DFT results

At the PBE level, the Hg2Te3Zn(010) surface (Imm2, #44) (13.7 Å film) shows a valence band maximum below the vacuum level of 5.0 eV.